First-principles data

crystal & space group & system & method & remark & result & lab value \\
\hline
Cd2SeTe & P3m1 & - & HSE06 & - & theoretical band gap 1.10 eV & - \\
Ta2TiC3 & C2/m & (100) surface, 6.6 Å film & PBEsol & - & N(E) within ~0.2 eV of E$_{F}$ 0.235 states/eV per atom & - \\
GeSiN2O & Cm & - & PBE & doubtful: it includes the strain energy of another functional's geometry & ΔE$_{f}$ -1.00 eV per atom & - \\
Au$_{2}$PbP$_{2}$ & Cmcm & - & LDA & - & N(E) within ~0.4 eV of E$_{F}$ 0.303 states/eV per atom & - \\
NbZn$_{3}$ & - & (111)-oriented film, ca. 9 Å thick, outermost zinc exchanged for iridium & PBE & - & ⟨d$_{NN}$⟩ 2.661 Å; thickness between the outermost atoms 6.819 Å; substituent–host nearest-neighbor distance in the film 2.584 Å & - \\
IrCoSi$_{4}$ & P4/mmm & (101) surface, film thickness 9.6 Å & PET-OMAD-S (machine-learned potential) & doubtful: the cell's symmetry or starting geometry may have kept it from a lower structure & γ$_{surf}$ 1.32 J/m^2 & - \\
ordered Si$_{1.5}$Ge$_{0.5}$C & I$\bar{4}$m2 & - & PET-OMAD-S (machine-learned potential) & - & cell volume per atom 13.2 Å3/atom & - \\
4H-zinc(II) selenide & - & (10$\bar{1}$0) surface, film thickness 6.9 Å & PBEsol & - & theoretical band gap 1.56 eV & bulk ZnSe (F-43m): band gap 2.8 eV (0 K) \\